DFT-r2SCAN predicts that Ta₂NbSi₆ (C222, No. 21) has a D(E) averaged from about 0.2 eV below to about 0.2 eV above EF of 0.333 states/eV per atom. revTPSS gives TiNbRu₂ (P4/mmm, No. 123) (+2.4% shear strain between [110] and [001]) a D(E) averaged from about 0.2 eV below to about 0.2 eV above EF of 0.772 states/eV per atom and a Fermi velocity averaged over the Fermi surface of 3.329 10⁵ m/s. MS2 gives TiNi₂Cu (Fm3̄m, No. 225) a D(E) averaged from about 0.2 eV below to about 0.2 eV above EF of 0.884 states/eV per atom and a Fermi velocity averaged over the Fermi surface of 3.430 10⁵ m/s. r2SCAN+D3(BJ) gives Sn₆PAs₃ (R3̄m, No. 166) (remark: doubtful: the k-mesh, or the interpolation on it, may be too coarse) a D(E) averaged from about 0.2 eV below to about 0.2 eV above EF of 0.266 states/eV per atom. DFT (LDA) predicts that TiNiSi4 (R-3m) (+1% uniaxial strain along [11-20]) has a D(E) averaged from about 0.2 eV below to about 0.2 eV above EF of 0.338 states/eV per atom, a strain energy per atom of 0.739 meV/atom and a uniaxial stress (+ tensile, − compressive) of 1.604 GPa. DFT-PBEsol gives BaAu₅ (P6/mmm, No. 191) (+4.5% uniaxial strain along [1-100]) (remark: doubtful: the k-mesh, or the interpolation on it, may be too coarse) a D(E) averaged from about 0.2 eV below to about 0.2 eV above EF of 0.432 states/eV per atom. DFT-PBE predicts that Ba2SiVS6 (P-3m1) has a D(E) averaged from about 0.2 eV below to about 0.2 eV above EF of 0.363 states/eV per atom, a spin polarization near the Fermi level of 97.67 % and a max. atomic spin moment ms of 1.233 μB. PW91 predicts that TaNbVN₃ (P3m1, No. 156) (+3.6% biaxial strain in the (0001) plane, other dimensions held) (remark: doubtful) has a D(E) averaged from about 0.2 eV below to about 0.2 eV above EF of 0.160 states/eV per atom. DFT-PBEsol predicts that chromium gallium carbide MAX phase has a D(E) averaged from about 0.2 eV below to about 0.2 eV above EF of 0.827 states/eV per atom. DFT-r2SCAN gives Ca2ZrTaO6 (P4/mmm) a D(E) averaged from about 0.2 eV below to about 0.2 eV above EF of 0.222 states/eV per atom. DFT (LDA) gives iridium a D(E) averaged from about 0.2 eV below to about 0.2 eV above EF of 0.893 states/eV per atom, a Fermi velocity averaged over the Fermi surface of 8.091 10⁵ m/s, a VRH shear modulus G of 254.3 GPa, a Hill-averaged Young's modulus of 631.7 GPa, a second-order elastic constant C11 of 676.9 GPa and a second-order elastic constant C12 of 273.7 GPa. In experiments on it, the shear modulus is 210 GPa (fcc, 293 K), the Young's modulus is 528 GPa (fcc), the C11 is 580 GPa (fcc, 298 K) and the C12 is 242 GPa (single crystal, 300 K). DFT-PBEsol gives Sn₃Sb (Pmmm, No. 47) a D(E) averaged from about 0.2 eV below to about 0.2 eV above EF of 0.542 states/eV per atom.